crystal & system & functional & remark & result \\
\hline
transition state for conversion of SiH2Cl2 and CH3C(O)OH into SiH2ClOC(CH3)(O) and HCl by homogeneous vapor-phase protonolysis & on the S = 0 spin surface & ωB97X-D3(BJ) & - & bond-breaking Si···Cl distance 2.26 angstrom; Mayer bond order for the Si-Cl bond being cleaved 0.79; bond-breaking H···O distance 1.01 angstrom; Mayer bond order for the H-O bond being cleaved 0.83; incipient Si–O bond distance 1.89 angstrom; MBO(Si···O) for the bond being formed 0.62 \\
reactant complex of the gas-phase oxidative addition IrCp + HI → IrHCpI & triplet state & ωB97M-V//ωB97X-D3(BJ) & not checked against measurements; strong spin-orbit coupling is left out & ΔH(298 K) relative to separated reactants -122.0 kJ/mol \\